RbCaH2F (P4/mmm, No. 123), [100] axis strained uniaxially by +1.6% by r2SCAN+D4 -> theoretical minimum direct band gap 3.563 eV
Mg2PN3 (Cmc21, No. 36), [001] axis strained uniaxially by +0.5% by DFT-PBEsol -> minimum optical phonon frequency ω_min at the Γ point (imaginary modes negative) 228.0 cm^-1, mean clamped-ion dielectric constant 4.299, orientationally averaged refractive index in the long-wavelength limit 2.073